First-principles data

Crystal  Symmetry  Theory  Result
Pd<sub>3</sub>La<sub>3</sub>Ge<sub>8</sub>  C2/m, monoclinic  r²SCAN  absorption of a small sphere in water (400 to 700 nm) 15 μm²/μm³; absorption of a small sphere in water (700 to 1350 nm) 5.1 μm²/μm³
Zn<sub>9</sub>PtPd<sub>2</sub>  P-1, triclinic  r²SCAN  nearest neighbours (Zn–Zn) 2.54 Å; nearest neighbours (Pd–Zn) 2.55 Å; nearest neighbours (Pt–Zn) 2.58 Å
TmTbGeI<sub>2</sub>  P3m1, trigonal  r2SCAN+rVV10  nearest neighbours (Tm–Ge) 2.84 Å; nearest neighbours (Tb–Ge) 2.88 Å; nearest neighbours (Tm–I) 3.11 Å; nearest neighbours (Tb–I) 3.15 Å
Ti2FeNiPt2Al2  P-4m2  r²SCAN  shear modulus 63.0 GPa; Young's modulus 170 GPa; Poisson ratio 0.35; density 9.76 g/cm³; hydrostatic bulk modulus 187 GPa; universal anisotropy index 1.5